First-principles data

Crystal & Case & Method & Remark & Segregation energy from a substitutional site in bulk NiSi2 (negative if bound) (most stable site) [eV] \\
\hline
silicon substituting for nickel at the Σ5 (310)[001] symmetric tilt grain boundary in fluorite NiSi$_{2}$ & one antisite atom per 0.92 nm² & r2SCAN & not checked against measurements & -1.60 \\